First-principles data

With DFT (PBEsol), we obtain for Ca2MgPt2 (space group Immm) a phonon-limited resistivity at 300 K along the best direction of 7.96 μΩ cm, a ratio of the highest to the lowest resistivity by direction of 1.53, a phonon-limited resistivity at 77 K by Ziman's formula of 1.68 μΩ cm, a rise of the phonon-limited resistivity with temperature at 300 K of 0.35 % per K, a Drude lifetime of the electrons at 300 K of 22.0 fs and a plasma energy in PBEsol of 4.93 eV.
Calculations on IrTiP (space group F-43m) with r2SCAN+rVV10 yield a formation energy of -1.04 eV/atom.
With DFT (r2SCAN), we obtain for Ca3NaSbO6 (space group C2/c) a formation energy of -2.54 eV/atom.
With hybrid DFT (HSE06), we obtain for MgPb2O5 (space group Cmcm) a magnetic moment of 0.00 μB/atom.
Calculations on AlNaTe2 (space group I4/mcm) with a fit to the RPA's screening (on r2SCAN's bands) yield an inverse range of the screening of 1.13 Å⁻¹.
Calculations on ordered TaSe0.5S2.5 (space group P2_1/m) with vdW-DF3-opt2 yield a density of 6.49 g/cm³, an energy above competing phases of 18 meV/atom and a states at Fermi level of 0.10 per eV per atom.
With DFT (r2SCAN), we obtain for BiO(IO3) (space group Pca21) (remark: without LO-TO splitting) a highest zone-center phonon of 784 cm-1.
With DFT (r2SCAN), we obtain for Zr2Nb3Al (space group P63/mmc) an energy above competing phases of 46 meV/atom and a states at Fermi level of 1.23 per eV per atom.